First-principles data

crystal & symmetry & system & theory & density of electronic states g(E) within roughly 0.2 eV on either side of the Fermi level [states/eV per atom] & energy difference ΔE with respect to the unstrained lattice [meV/atom] & average of the two in-plane principal stresses (tension taken as positive) [GPa] \\
\hline
monoclinic barium rhodium phosphide Ba$_{4}$RhP & C2/m & (001) in-plane biaxial strain of +0.8% & r²SCAN & 0.608 & 0.184 & 0.155 \\